formula & symmetry & method & result \\
\hline
huanghoite (BaCe(CO3)2F) & - & r2SCAN+U & average Ba Bader charge 1.72 e; average Ce Bader charge 2.29 e; average C Bader charge 2.36 e; average O Bader charge -1.32 e; average F Bader charge -0.82 e \\
Sr5Pt2Au2 & Cmce & r²SCAN & average Sr Bader charge 1.32 e; average Pt Bader charge -1.78 e; average Au Bader charge -1.51 e \\
La2GaAl3 & Fmmm & r²SCAN & average La Bader charge 1.41 e; average Ga Bader charge -1.95 e; average Al Bader charge -0.29 e \\
Ca3TeO6 & R3 & r²SCAN & average Ca Bader charge 1.60 e; average Te Bader charge 3.43 e; average O Bader charge -1.37 e \\